DFT results

formula; system; functional; remark; result
H-terminated Si(100)-(2×1) (one H per dimer atom); "etch step (*Si)2(*SiH)CF + HF(g) → (*Si)2CHF + *SiHF (HF breaking the C-Si dimer bond; C in place of the reacting Si atom), 1.18 nm² cell"; r2SCAN+rVV10; this method missed its lab check on barriers; "activation energy from the adsorbed state 1.64 eV; relative TS energy (separated reactants = 0) 1.32 eV; Ea (reverse) 3.54 eV"
methylated a-SiO₂ representing SiOCH, with surface densities of 2.8 nm⁻² for Si-CH₃ and 1.4 nm⁻² for OH; reaction O-H* + SiH(NMe2)3 → O-SiH(NMe2)2* + HNMe2 (SiH(NMe2)3 = tris(dimethylamino)silane), 1.45 nm² cell; rev-vdW-DF2//r2SCAN+rVV10; "r2SCAN+rVV10 missed its lab check on barriers; a higher saddle may lie on the way; one patch of a glass that a learned potential made; the slab may have a lower form"; "activation barrier from the adsorbed state 0.47 eV; ETS − E(separated reactants) -0.34 eV"